Computed values

orthorhombic AlGaO3 (Pna21, #33)
functional: r2SCAN
remark: signs depend on the cell's orientation
ionic contribution to the Pockels coefficient r42: -0.07 pm/V
ionic contribution to the Pockels coefficient r51: 0.03 pm/V